An O atom (bonded to 3 Ga; 2.70 Å from the defect) at interstitial H (charge -1; as a hydroxyl; nearest metals Zn at 2.2 Å, Ga at 2.2 Å, Ga at 2.6 Å, Zn at 2.8 Å and In at 3.1 Å) in amorphous-phase InGaZnO<sub>4</sub> was studied in LAK on r2SCAN geometries (remark: such values missed their lab check; a learned potential made the glass; metals trap two of the electrons, and in HSE06 such forms are almost never as stable as charge +1; includes a lasting rearrangement of the glass), where its C_Q(¹⁷O) equals 5.11 MHz.